Calculated properties

crystal & system & method & remark & result \\
\hline
melt-quenched amorphous InGaZnO4 (quench rate 270 K/ps) & O atom (bonded to 2 Ga and 1 Zn at 1.84 to 2.03 Å), defect-free, quenched sample 6 & r2SCAN with semicore states & such values missed their lab check; a learned potential made the glass & ¹⁷O quadrupolar coupling constant C_Q 5.34 MHz \\
amorphous indium gallium zinc oxide with an atomic ratio of In:Ga:Zn = 10:1:1 & O atom (bonded to 3 In; 3.62 Å from the defect) at interstitial H (charge +1; as a hydroxyl; nearest metals In at 2.5 Å, In at 2.7 Å, Ga at 2.7 Å, In at 2.8 Å and In at 2.9 Å) & r2SCAN meta-GGA & such values missed their lab check; a learned potential made the glass; includes a lasting rearrangement of the glass & ¹⁷O quadrupolar coupling constant C_Q 3.58 MHz; η (EFG) 0.55 \\
amorphous indium gallium zinc oxide with an atomic ratio of In:Ga:Zn = 2:1:1 & O atom (bonded to 2 In and 2 Zn; 3.84 Å from the defect) at interstitial H (charge -1; as H on metal; nearest metals Zn at 1.7 Å, Zn at 1.8 Å, In at 2.1 Å, In at 3.1 Å and In at 3.3 Å) & r2SCAN meta-GGA & such values missed their lab check; a learned potential made the glass; usually not the lowest form at this charge & ¹⁷O quadrupolar coupling constant C_Q 1.63 MHz; η (EFG) 0.47 \\
amorphous indium gallium zinc oxide with an atomic ratio of In:Ga:Zn = 2:2:1 & O atom (bonded to 3 Ga at 1.88 to 1.95 Å), defect-free, quenched sample 7 & r2SCAN meta-GGA & such values missed their lab check; a learned potential made the glass & ¹⁷O quadrupolar coupling constant C_Q 6.27 MHz; η (EFG) 0.33 \\
amorphous indium gallium zinc oxide with an atomic ratio of In:Ga:Zn = 1:1:2 & O atom (bonded to 1 Ga and 2 Zn; 3.87 Å from the defect) at interstitial H (charge +1; as a hydroxyl; nearest metals Zn at 2.6 Å, In at 2.6 Å, In at 2.8 Å, Zn at 2.8 Å and Ga at 3.0 Å) & HSE06 on r2SCAN geometries & such values missed their lab check; a learned potential made the glass & ¹⁷O quadrupolar coupling constant C_Q 5.31 MHz \\